MS0 run on V3NiO8 in Cm finished: D(E) averaged from about 0.4 eV below to about 0.4 eV above E_F = 0.159 states/eV per atom, spin polarization near the Fermi level = 99.94 %, maximum atom-resolved spin moment = 1.440 Bohr magnetons
PBEsol run on Ta4ReWTiMn in Pmm2 finished: D(E) averaged from about 0.4 eV below to about 0.4 eV above E_F = 0.731 states/eV per atom
r²SCAN run on Ga4Al3N3Sb4 in R3m finished: D(E) averaged from about 0.4 eV below to about 0.4 eV above E_F = 0.229 states/eV per atom
r²SCAN+D3(BJ) run on In3B3N4P2 in Amm2, under 5 GPa pressure (remark: doubtful) finished: D(E) averaged from about 0.4 eV below to about 0.4 eV above E_F = 0.183 states/eV per atom
optPBE-vdW run on Y4Si5Ge3 in C2, keeping the Y4Sn3Si5 lattice finished: D(E) averaged from about 0.4 eV below to about 0.4 eV above E_F = 0.449 states/eV per atom
HSE06 run on FeRh2S4 in P-1, uniaxial strain ε = +2% along [001] (remark: doubtful: the result may owe much to the strain of another method's geometry) finished: D(E) averaged from about 0.4 eV below to about 0.4 eV above E_F = 0.090 states/eV per atom, maximum atom-resolved spin moment = 1.769 Bohr magnetons
optB86b-vdW run on V2TiMoS8 in Pmm2 finished: D(E) averaged from about 0.4 eV below to about 0.4 eV above E_F = 0.521 states/eV per atom, spin polarization near the Fermi level = 16.07 %, maximum atom-resolved spin moment = 0.760 Bohr magnetons
r²SCAN run on Mg3Pb3Cu4In4 in Cm, Cm configuration, 38% heteroatomic pairs finished: D(E) averaged from about 0.4 eV below to about 0.4 eV above E_F = 0.329 states/eV per atom
mBEEF run on Mn4HgO5 in I4/m, spin-restricted finished: D(E) averaged from about 0.4 eV below to about 0.4 eV above E_F = 1.182 states/eV per atom, energy relative to the FM-initialized state = 2414 meV per Mn atom
PBEsol run on V4Fe7RhSi4 in P-43m, keeping the Mn4Fe7RhSi4 lattice finished: D(E) averaged from about 0.4 eV below to about 0.4 eV above E_F = 0.961 states/eV per atom, spin polarization near the Fermi level = 50.63 %, maximum atom-resolved spin moment = 0.766 Bohr magnetons
revTPSS run on Fe12NiPd3 in Pm-3m finished: D(E) averaged from about 0.4 eV below to about 0.4 eV above E_F = 0.933 states/eV per atom, spin polarization near the Fermi level = -66.49 %, maximum atom-resolved spin moment = 2.895 Bohr magnetons
PBEsol run on Nb3W6Ta2Mo in Immm finished: D(E) averaged from about 0.4 eV below to about 0.4 eV above E_F = 0.568 states/eV per atom
PBEsol run on LiMgSc8Cd2Zn4 in P2/m finished: D(E) averaged from about 0.4 eV below to about 0.4 eV above E_F = 0.976 states/eV per atom
r²SCAN run on CaZn7O12 in Im-3, (001) plane strained biaxially by +1% finished: D(E) averaged from about 0.4 eV below to about 0.4 eV above E_F = 0.727 states/eV per atom, elastic strain energy = 1.200 meV per atom, mean in-plane normal stress in the tension-positive convention = 1.918 GPa
PBEsol run on CrFe6Ge6 in P6/mmm finished: D(E) averaged from about 0.4 eV below to about 0.4 eV above E_F = 0.896 states/eV per atom, spin polarization near the Fermi level = -26.26 %, maximum atom-resolved spin moment = 2.977 Bohr magnetons
LDA run on Ti5CrMn6 in Immm, under 10 GPa pressure finished: D(E) averaged from about 0.4 eV below to about 0.4 eV above E_F = 0.892 states/eV per atom
PBEsol run on Hf8NiAu3 in P4/mmm finished: D(E) averaged from about 0.4 eV below to about 0.4 eV above E_F = 0.546 states/eV per atom
LDA run on Al2P4N3As3 in Amm2 (remark: doubtful) finished: D(E) averaged from about 0.4 eV below to about 0.4 eV above E_F = 0.256 states/eV per atom
TASK run on CrGaBr2F in P4/mmm, alternating spin-up and spin-down (001) planes finished: D(E) averaged from about 0.4 eV below to about 0.4 eV above E_F = 0.117 states/eV per atom, maximum atom-resolved spin moment = 3.886 Bohr magnetons
LDA run on Zr6FeCd5 in Immm, at 6 GPa finished: D(E) averaged from about 0.4 eV below to about 0.4 eV above E_F = 0.786 states/eV per atom
PBEsol run on RuSi3O8 in Immm finished: D(E) averaged from about 0.4 eV below to about 0.4 eV above E_F = 0.192 states/eV per atom, spin polarization near the Fermi level = -31.21 %, maximum atom-resolved spin moment = 0.885 Bohr magnetons
r²SCAN+rVV10 run on Mg2MnGa3 in R-3m finished: D(E) averaged from about 0.4 eV below to about 0.4 eV above E_F = 0.302 states/eV per atom, maximum atom-resolved spin moment = 3.162 Bohr magnetons
PBEsol run on Hf6PbAs2 in P3, keeping the Hf6GeAs2 lattice finished: D(E) averaged from about 0.4 eV below to about 0.4 eV above E_F = 0.462 states/eV per atom
HISS run on Co5Al7 in Amm2 (remark: doubtful: the run may have ended in a false, metastable or unconverged electronic or spin state) finished: D(E) averaged from about 0.4 eV below to about 0.4 eV above E_F = 0.232 states/eV per atom, spin polarization near the Fermi level = -18.62 %, maximum atom-resolved spin moment = 1.682 Bohr magnetons
r²SCAN run on lithium metal (Li) in I4/mmm finished: D(E) averaged from about 0.4 eV below to about 0.4 eV above E_F = 0.447 states/eV per atom, Voigt–Reuss–Hill shear modulus = 4.41 GPa, polycrystalline Young's modulus (Hill) = 11.88 GPa, stiffness matrix element C11 = 21.52 GPa, stiffness matrix element C12 = 4.67 GPa, stiffness matrix element C13 = 12.87 GPa; vs experimental value: Li (Im-3m): Young's modulus 12 GPa; Li (β (bcc, A2), Im-3m): shear modulus 4.2 GPa
rev-vdW-DF2 run on HfMo3Se2Te6 in P3m1 finished: D(E) averaged from about 0.4 eV below to about 0.4 eV above E_F = 0.286 states/eV per atom
PBEsol run on Cd3HfRh8 in P3m1 finished: D(E) averaged from about 0.4 eV below to about 0.4 eV above E_F = 0.767 states/eV per atom, Voigt–Reuss–Hill shear modulus = 57.93 GPa, polycrystalline Young's modulus (Hill) = 158.6 GPa, stiffness matrix element C11 = 326.0 GPa, stiffness matrix element C12 = 157.8 GPa, stiffness matrix element C13 = 128.6 GPa
MS-PBEl run on CrPt5 in Pm finished: D(E) averaged from about 0.4 eV below to about 0.4 eV above E_F = 1.115 states/eV per atom, maximum atom-resolved spin moment = 2.847 Bohr magnetons
rev-vdW-DF2 run on Ti2SSe3 in P-1 finished: D(E) averaged from about 0.4 eV below to about 0.4 eV above E_F = 0.293 states/eV per atom
r²SCAN+rVV10+SOC run on HfTaTeSSe2 in Pm, (001) plane strained biaxially by +2.4% finished: D(E) averaged from about 0.4 eV below to about 0.4 eV above E_F = 0.475 states/eV per atom
r²SCAN run on Zr2PdAuGa2 in P3m1, P3m1 configuration, 50% heteroatomic pairs finished: D(E) averaged from about 0.4 eV below to about 0.4 eV above E_F = 0.537 states/eV per atom
HISS run on La4Sn3 in R-3 finished: D(E) averaged from about 0.4 eV below to about 0.4 eV above E_F = 0.377 states/eV per atom